## AgZnGa, thin (11-20)-oriented layer, about 9 Å thick, with lithium in place of the outermost silver
hybrid DFT (HSE06) results
work function φ: 3.68 eV

## CaYCu2Ge2(11-20) (#164), 4.2 Å thick layer
WC results
work function φ: 2.94 eV

## Cs5CuBi2(10-10) (#166), 5.6 Å thick layer
optB88-vdW results
work function φ: 1.76 eV

## Ca2Mg3Y(110) (#123), 10.8 Å thick layer
DFT (LDA) results
work function φ: 3.39 eV